Calculated properties

When a freestanding ZrO2 membrane with (110) faces and 4 cation layers, derived from the centrosymmetric Pbcn polymorph (indices in the a, b, c = 5.0, 5.6, 5.2 Å setting, adsorbate-free) is calculated with PBEsol on r²SCAN+rVV10 geometries (remark: not checked against measurements), the E(parent bulk) − E(monoclinic P21/c bulk) is 159.5 meV per cation.